Simulation summary

According to SevenNet-l3i5 (machine-learned potential), trigonal GaScCu$_2$O$_4$ (space group P$\bar{3}$m1, trigonal) has a G$_H$ of 47.20 GPa, an E$_{VRH}$ of 127.8 GPa, a C$_{11}$ of 191.4 GPa, a C$_{12}$ of 82.45 GPa, a C$_{13}$ of 106.7 GPa and a C$_{33}$ of 432.2 GPa.
At the GGA-PBEsol level, orthorhombic Sn$_4$Ag$_3$ (space group Amm2, orthorhombic) shows a mean atomic volume of 22.2 Å^3/atom.
According to GGA-PBE, Sn5Si3C4 (space group Pm) has a calculated VBM–CBM gap of 0.00 eV.
According to GGA-PBEsol, orthorhombic Si$_2$GeO$_6$ (space group C222, orthorhombic) (+0.75% (001) biaxial strain) has a mean atomic volume of 14.7 Å^3/atom.
According to GGA-PBE, monoclinic Ti$_7$HfSi$_8$ (space group Pm, monoclinic) has a mean atomic volume of 15.2 Å^3/atom.
According to GGA-PBEsol, TiNbO4 (space group I-4m2) (at 2.5 GPa) has a lattice parameter a of 3.899 Å, a lattice parameter c of 9.408 Å, a ρ of 4.755 g/cm3, a mean nearest-neighbour distance of 1.980 Å, a min. O–1NN distance of 1.979 Å and a maximum distance from O to its first-shell neighbors of 2.010 Å.
At the GGA-PBE level, hexagonal Nb$_2$TaC$_3$ (space group P$\bar{6}$m2, hexagonal) (-1.2% (0001) biaxial strain) shows a density of states N(E) averaged over approximately E$_F$ ± 0.4 eV of 0.416 states/eV per atom.
According to GGA-PBEsol, orthorhombic CdMgSSe (space group Pmm2, orthorhombic) has a mean atomic volume of 25.3 Å^3/atom.
At the PET-MAD-S 1.6 (machine-learned potential) level, spinel In$_2$MgS$_4$ shows a ΔH$_f$ of -1.07 eV atom⁻¹.
At the HSE06@PBE level, orthorhombic MgGeO$_2$ (space group Cmc2$_1$, orthorhombic) shows a calculated smallest valence-to-conduction band gap at the same k-point of 3.415 eV.
At the GGA-PBE level, monoclinic Co$_2$SiWO$_7$ (space group Cm, monoclinic) shows a largest atomic spin magnetic moment of 2.562 μ_B.
According to optB88-vdW, trigonal ZrSSe (space group P3m1, trigonal) has a mean atomic volume of 24.2 Å^3/atom.